Simulation summary

Ru/o-HfO2/Ru stack in short circuit ((111)-oriented Pca2_1 film, (0001)-oriented metal), 6 cation planes thick, hcp Ru strained to fit the film, abrupt single-domain model, polarization counted from cubic fluorite, with 1/2 O removed for each outermost cation at its top interface, polarized toward the top interface, at the interface that the polarization points away from by r²SCAN+rVV10 (remark: not checked against measurements) -> interfacial separation (outermost film cations to first electrode plane) 2.89 Å, buckling of the interfacial electrode plane 0.14 Å, electrode Bader charge (half nearest the interface) 1.14 e/nm², average Bader charge per O atom in the film's outermost O layer -1.24 e, max. height of film O above the film's terminating cation layer 0.97 Å
monoclinic HfO2, C_O–W_Hf pair, charge -2, spin 1, on the O site with 4 Hf at a mean 2.20 Å, about C1 symmetry, nucleus: O with 3 Hf at 2.10 to 2.23 Å and 1 W at 2.17 Å, 2.17 Å from the atom with the most spin by HSE06 -> ¹⁷O A-tensor eigenvalue of smallest magnitude -0.85 MHz, ¹⁷O HFC principal value Aii (second largest in magnitude) 2.63 MHz, principal component of A(¹⁷O) with the largest absolute value -6.06 MHz, core-polarisation term of the isotropic ¹⁷O HFCC 1.24 MHz
clean β-Si3N4(0001) surface, band of the Si-C stretch of CH3 bonded to two Si (one mode per cell) at the reacting site after the step SiMe3(NMe2) → SiMe3* + NMe2*, 1.5 nm² surface cell by r²SCAN+rVV10 (remark: not checked against measurements; the product may have lower forms; less sure, as it couples to atoms that were held) -> per-cell infrared absorption intensity for light polarized normal to the surface 0.1 km/mol
gaseous BMe(PH3), name: methyl(phosphine)boron by G0W0@ωB97X-D3(BJ)//ωB97X-D3(BJ) (remark: not checked against measurements; a ground state's spin is unsure) -> electron binding energy of occupied level 7, numbered downward from the highest with degenerate levels taken together 14.2 eV, electron binding energy of occupied level 8, numbered downward from the highest with degenerate levels taken together 14.6 eV, electron binding energy of occupied level 9, numbered downward from the highest with degenerate levels taken together 14.7 eV, electron binding energy of occupied level 10, numbered downward from the highest with degenerate levels taken together 14.9 eV, electron binding energy of occupied level 11, numbered downward from the highest with degenerate levels taken together 15.9 eV, electron binding energy of occupied level 12, numbered downward from the highest with degenerate levels taken together 22.0 eV
NbN [P-6m2, No. 187], Sb solute, element-rich limits at μi = μi(pure element) or where a vacancy formation energy reaches zero, other compounds neglected by RPBE on r²SCAN geometries (remark: the same calculation in r2SCAN missed its lab check) -> equilibrium activation energy for diffusion by the Nb vacancy mechanism, relative to its most stable site (Nb-rich limit) 5.64 eV, activation energy for Nb-vacancy-mediated diffusion at equilibrium under N-rich conditions, referenced to the most stable site 3.73 eV
A-type La2O3, Sb_La center, charge +1, spin 1/2, about C3v symmetry, nucleus: La with 7 O at 2.40 to 2.75 Å, 5.65 Å from the atom with the most spin, mean of 3 alike by DD-PBE0 on HSE06 geometries (remark: this charge is never the stable one) -> N↑ − N↓ in the atom's Voronoi cell 0.001 electrons
the reaction CH3CCH* → CH3CC* + H* on Al/Cu-terminated η2-CuAl(001) (axes b < c < a) by rev-vdW-DF2 (remark: this method missed its lab check) -> forward activation barrier from the adsorbed reactant 1.57 eV, saddle-point energy with respect to the gaseous reactant -0.37 eV
O3 adsorption on the bare tetragonal-phase SrTiO3(001) slab, SrO termination, coverage 0.83 per nm², reacted: split into O (on O and Sr) and O2 (on Sr), 1 O-O bond opened by RPBE-D3//r²SCAN+rVV10 (remark: the real surface's reconstruction is left out; other products may be lower) -> energy of reactive adsorption from the gas phase, negative for exothermic adsorption -1.63 eV
gas-phase dissociative electron attachment e⁻ + PH(NEtMe)2 → P(NEtMe)2⁻ + H by r²SCAN-D4//ωB97X-D3(BJ) (remark: not checked against measurements) -> minimum energy thermochemically required for the reaction at 0 K 2.58 eV
PtAl2 [Fm-3m, No. 225], vacancy-mediated migration of iridium, substitutional on the Al site, paired with V_Al by PBEsol on r²SCAN geometries (remark: the same calculation in r2SCAN missed its lab check) -> activation energy for diffusion with a frozen-in vacancy concentration 1.19 eV
layered hexagonal phase of AlN containing strontium at 8.33% and tin at 8.33% of the cation sites, constrained to stay flat, no applied stress, one SQS realization with cell contents Al40Sr4Sn4N48 by HSE06 on r²SCAN+rVV10 geometries (remark: not checked against measurements) -> ΔE relative to wurtzite 304.7 meV per formula unit
CaNiIn4 [Cmcm], (100) top surface, current in that plane and perpendicular to [001], single crystal with fully diffuse surfaces by r²SCAN + a Boltzmann size-effect model (remark: not checked against measurements; its bulk resistivity comes from a calculation that missed its lab check) -> electrical resistivity at T = 295 K for a square cross-section interconnect line with 5 nm width 55.9 μΩ cm, electrical resistivity at T = 295 K for a square cross-section interconnect line with 10 nm width 39.3 μΩ cm, electrical resistivity at T = 295 K for a square cross-section interconnect line with 20 nm width 30.4 μΩ cm
the reaction SiH3CH3* → CH3* + SiH3* on Si-terminated NbSi2(10-12) precovered with 5.2 I per nm², 1.53 nm² cell by r²SCAN+rVV10//rev-vdW-DF2 (remark: the same calculation in rev-vdW-DF2 missed its lab check on clean surfaces' barriers; the surface itself rearranges; an adsorbed state may be short-lived; the layer rearranges into a higher form than its reference, and a lower one may exist; a lower path, on which other bonds change too, may exist) -> forward activation barrier from the adsorbed reactant 1.93 eV
MoN [Pnma, No. 62], bound Cl–vacancy pair, with the vacancy on the N site,, 6 Mo and 7 N around Cl, counting N vacancy formation relative to pure N, Cl supplied by HCl with loss of H2 by PBEsol on rescaled r²SCAN geometries (remark: not checked against measurements; the defect's cell may have distorted, which slightly raises its energy) -> heat of solution without zero-point correction 5.08 eV, solution energy E_sol with r²SCAN ZPE 5.10 eV
[Mn(C2H5NO2)(OH)(H2O)4]2+ cation in aqueous media, octahedral, quintet, ligand bound by 1 carboxyl O, protonated at amine N; ligand, in any protonation state: glycinate by B3LYP-D4/C-PCM with no outer waters -> highest harmonic vibrational frequency 3820 1/cm
near-interface interstitial H atom in the pseudomorphic Al0.25Ga0.75As-on-GaAs(001) stack, GaAs side of interface 2 at 7.0 Å, 1 As + 1 Ga bonded (q = +1) and 1 Ga bonded (q = -1) by HISS (remark: one site in one model; its depth differs with its charge; the same calculation in HSE06 missed its lab check) -> (+1/-1) charge transition level above the VBM of GaAs 1.03 eV
Si3N4/GaN (polar faces), Si atom (bonded to 4 N at 1.66 to 1.76 Å; 3.4 Å from the defect's centre; 3.3 Å into the amorphous Si3N4 from the interface at the N face (000-1) of GaN) at an N vacancy (charge -1; 4.0 Å into the amorphous Si3N4 from the interface at the N face (000-1) of GaN) in a stack by r²SCAN ΔSCF on HSE06 geometries (remark: atoms' shifts narrowly missed their lab check; one small model of the interface; a bond of the stack has broken; the frozen core made Si's shifts 12% too large in test molecules) -> Si 2p binding energy shift relative to the average inside the defect-free amorphous Si3N4 -0.97 eV
amorphous oxide with a metal composition of In:Ga:Zn = 5:1:3, O atom (bonded to 2 In and 2 Zn; 3.72 Å from the defect) at an O vacancy holding one H (charge +1; as H on metal; the missing O was bonded to 2 In and 2 Zn; nearest metals Zn at 1.9 Å, Zn at 2.0 Å, In at 2.2 Å, In at 2.4 Å and Ga at 3.3 Å) by LAK on r²SCAN geometries (remark: such values missed their lab check; a learned potential made the glass) -> ¹⁷O quadrupole coupling constant (C_Q) -1.52 MHz
wurtzite ZnO [P63mc], Ag on Zn's site next to interstitial H, in its lowest form at each charge by r2SCAN (remark: not checked against measurements) -> V_rel (q = +1, EF = VBM) 13.2 Å3, V_rel (q = +1, EF = CBM) 14.9 Å3, sensitivity of the defect formation energy to biaxial tensile strain in the (001) plane, charge state +1, electron chemical potential at the VBM -203 meV/%, strain derivative of the defect formation energy for uniaxial stress along [100] (tensile strain positive), charge state +1, EF at the VBM, minimum over defect orientations -69 meV/%, upper limit over orientations of the formation energy vs. tensile strain slope, uniaxial stress along [100], charge +1, Fermi energy at the valence band edge -46 meV/%
hydrogenated amorphous SiC with 42 atomic percent hydrogen (simulated as Si40C44H60), reaction Si-C + HBr → Si-Br + H-C of one molecule with one Si-C bond, at a representative 1.92 Å Si–C bond, with the attacked Si coordinated by 4 C, and the leaving C by 2 H and 2 Si at 103°, 109° and 120° to that bond by r²SCAN on r²SCAN+rVV10 geometries (remark: barely checked against measurements; the glass is a bond-switching model; other bonds change too; probably about 0.2 eV too low, to judge by coupled cluster on molecules; the highest of 2 saddles; a higher saddle may lie on the way) -> ΔE‡ (relative to the separated gas molecule and glass) 3.80 eV, activation energy relative to the molecule's lowest-energy state next to the bond 0.31 eV
substitutional nitrogen impurity (N_O) in an amorphous oxide of In and Zn in the atomic ratio 1:1, mean value over the sites by r2SCAN (remark: a learned potential made the glass; not checked against measurements, and a related check on crystals missed; the sites that gave a value needn't be typical) -> ΔE for filling V_O with ½N2 (q = 0 → -1, EF = E_CBM, negative if favorable) 1.05 eV
heavily selenium-doped BAs (F-43m, 1.1×10²¹ dopant atoms/cm³ on 3.12% of the arsenic sites), regularly spaced neutral dopants, constrained to the pristine r2SCAN cell, no SO coupling by HSE06 on r²SCAN geometries (remark: this method missed its lab check) -> calculated band gap change of the undoped host at the same electron concentration in a jellium background -0.030 eV, conductivity effective mass of the undoped host with an equal electron concentration in jellium 0.366 m0, unscreened ωp of the jellium-compensated pristine host at equal electron concentration 2.07 eV
InN, Be_In center by DD-RSH-CAM (remark: this charge state isn't settled) -> closest beryllium–nitrogen distance, charge state +2 1.64 Å, off-center displacement of Be (charge state +2) 0.78 Å
amorphous indium zinc oxide with an atomic In:Zn ratio of 2:1, H atom (neighbours Zn at 1.64 Å (which has 4 O); nearest O at 2.69 and 2.83 Å) at interstitial H (charge -1; as H on metal; nearest metals Zn at 1.6 Å, Zn at 2.4 Å, In at 2.7 Å, In at 3.3 Å and In at 3.4 Å) by HSE06 on r²SCAN geometries (remark: such values missed their lab check, which had only other elements; a learned potential made the glass; usually not the lowest form at this charge) -> ²H C_Q 0.055 MHz, EFG asymmetry parameter η 0.13
H interstitial near the Al2O3–Si(001) interface, 0.2 Å into the amorphous Al2O3 from interface 1, the upper (001) face of Si against Al2O3, bonded to 1 O at charge +1, bonded to 1 Si at charge -1, Fermi level at the VBM of Si, against H2 molecules by HISS (remark: one site in one model; not checked against measurements) -> formation energy of the defect with charge q = -1 1.43 eV
rutile TiO2 [P42/mnm, No. 136], Hg_Ti center, charge -1, spin 1/2, about Ci symmetry, nucleus: O with 2 Ti at 1.93 to 1.94 Å and 1 Hg at 2.13 Å, 2.13 Å from the atom with the most spin, mean of 2 alike by r²SCAN on HSE06 geometries (remark: this charge is never the stable one; in a test radical the isotropic part was over 25% off the all-electron value) -> isotropic ¹⁷O HFCC -50.1 MHz, anisotropic part b of the ¹⁷O hyperfine interaction (A∥ = a_iso + 2b) -33.8 MHz
wz-CdS (P6_3mc) with I substituting on 6.25% of the S sites, 1.2×10²¹ cm⁻³, periodic dopant array, charge state q = 0, cell fixed to the undoped r2SCAN+rVV10 lattice, no SOC by r2SCAN (remark: not checked against measurements) -> change in VBM energy due to doping, with the host atom cores as reference -0.030 eV, spectral weight retained by the valence band edge 90 %, fraction of the valence band edge state on iodine 1.3 %, CBM shift upon doping, with host-core alignment -0.066 eV, band-unfolding weight of the CBM state 96 %, proportion of the CBM wavefunction residing on I 1.3 %
inverse spinel Zn2SnO4 [P4122, No. 91], W_Sn center by DD-RSH-CAM (remark: spin-orbit coupling matters here, and is left out; less sure for a partly filled d or f shell; the host's gap may be too wide) -> (+/2+) thermodynamic transition level above the valence band edge 3.58 eV, (+/2+) thermodynamic transition level below the conduction band edge 1.20 eV
SiC [F-43m, No. 216], (111) equi-biaxial tensile straining with free Poisson relaxation perpendicular to the plane by RPBE -> average in-plane true stress at 0.8% biaxial strain 4.32 GPa, average in-plane true stress at 2% biaxial strain 10.2 GPa, average in-plane true stress at 4% biaxial strain 18.7 GPa, average in-plane true stress at 6% biaxial strain 25.5 GPa, average in-plane true stress at 8% biaxial strain 30.9 GPa, average in-plane true stress at 10% biaxial strain 35.1 GPa
amorphous gallium zinc oxide with an atomic Ga:Zn ratio of 1:1, O vacancy holding one H (charge 0; as H on metal; the missing O was bonded to 2 Ga and 1 Zn; nearest metals Ga at 1.9 Å, Ga at 2.0 Å, Zn at 3.4 Å, Ga at 3.7 Å and Ga at 3.7 Å) by r2SCAN (remark: not checked against measurements; a learned potential made the glass; this form is never the stable one in HSE06) -> standard deviation of the full EPR spectrum due to In, Ga and H hyperfine splittings 2.2 mT, root-mean-square width of the entire electron spin resonance spectrum arising from indium, gallium and hydrogen hyperfine interactions (neglecting the nucleus that broadens it most) 1.7 mT, unpaired-spin participation ratio relative to the cell size (about 160 atoms) 0.036
amorphous In-Ga-Zn oxide (In:Ga:Zn = 3:1:1), O atom (bonded to 2 Ga and 1 Zn; 3.63 Å from the defect) at interstitial H (charge -1; as a hydroxyl; nearest metals In at 2.3 Å, Zn at 2.3 Å, Zn at 2.6 Å, In at 2.7 Å and In at 2.8 Å) by r2SCAN (remark: not checked against measurements; a learned potential made the glass; it may ionize in a larger cell; metals trap two of the electrons, and in HSE06 such forms are almost never as stable as charge +1; without the cell's charged background, about 0.2 eV higher per unit of positive charge; with the core hole its sign may differ) -> ΔEB(O 1s, initial state) with respect to the pristine-film O average -0.76 eV, initial-state ΔBE(O 1s) vs. the same atom without the defect -0.54 eV
AlN(10-10), with one NH2 on each top Al and one H on each top N, reaction N-AlMe2* + NH2 → N-AlMe(CH2)* + NH3 (hydrogen abstraction by a radical; following N-H* + AlMe3 → N-AlMe2* + CH4; the grafted Al is bonded to one N and one NH2 of the surface), 0.93 nm² cell by transition-state theory on rev-vdW-DF2//r²SCAN+rVV10 (remark: not checked against measurements) -> log10 of the first-order rate constant in s⁻¹ for barrier crossing from the adsorbed state at 100 °C 11.2, log10 of the first-order rate constant in s⁻¹ for barrier crossing from the adsorbed state at 200 °C 11.5, log10 of the first-order rate constant in s⁻¹ for barrier crossing from the adsorbed state at 300 °C 11.7, log10 of the first-order rate constant in s⁻¹ for barrier crossing from the adsorbed state at 400 °C 11.9